Computed values

silicon, interstitial N, charge 0, spin 1/2, about Cs symmetry, nucleus: Si with 4 Si at 2.29 to 2.36 Å, 2.29 Å from the atom with the most spin, mean of 2 alike by HSE06 (remark: the isotropic part lacks core polarization) -> principal ²⁹Si hyperfine value (smallest in size) -11.4 MHz, principal ²⁹Si hyperfine value (middle in size) -12.2 MHz, principal ²⁹Si hyperfine value (largest in size) -16.0 MHz